Calculated properties

* AgAuTe (space group Cmcm): PBE atomic volume 27.4 A^3/atom